First-principles data

InGaZnO4 (amorphous), reaction Ga-O + HBr → Ga-Br + H-O of one molecule with one Ga-O bond, at one 2 Å bond picked for a low transition state, with the attacked Ga bonded to 5 O, and the leaving O to 2 Ga and 2 In at angles of 93°, 100° and 121° to the bond, in the product by r2SCAN+rVV10 (remark: a learned potential made the glass; other bonds change too; the molecule falls apart with no barrier; the attacked bond doesn't fully break) -> Bader charge on Ga at the site of attack 1.93 e, net Bader charge on the departing O -1.31 e, q_Bader(Br of the molecule) -0.60 e, partial charge (Bader) on the transferred H 0.61 e